At the HISS level, an As vacancy near the Al2O3/GaAs(001) interface with As termination (0.7 Å into the GaAs from interface 1, the upper As-terminated (001) face of GaAs against Al2O3) (remark: one site in one model; shallow levels aren't counted; includes a wider rearrangement of the stack; the defect moves or rebonds away from this site) shows a thermodynamically stable charge state for EF at the GaAs valence band maximum of 1 e and a q (EF at GaAs CBM) of -1 e.